Computed values

CdPbO2 [P2_1/m]; PBE+D3(BJ); hole eff. mass (directional harmonic avg.) 0.847 mₑ
BaPbZr2O6 [Amm2], at 9 GPa; r²SCAN; V/N 14.0 A^3/atom
Mo3Co [Cmmm]; LDA (remark: doubtful); density of states within about 0.2 eV of the Fermi energy 0.713 states/eV per atom
Ni2Al [P-3m1], +3% uniaxial strain along [11-20]; r²SCAN; mean transverse normal strain -1.176 %
ZrTi2N3 [Immm], -2% uniaxial strain along [010]; PBE; maximum distance from Ti to its first-shell neighbors 2.229 Å; mean transverse normal strain 0.474 %
forsterite (magnesium orthosilicate), at 5 GPa; r²SCAN; m_e* 0.43 mₑ
PtIrSi [F-43m]; MACE-MPA-0 (machine-learned potential); enthalpy of formation -0.66 eV per atom
Dy2Mn4Ni13Si9 [Fmmm]; PBE; enthalpy of formation -0.52 eV per atom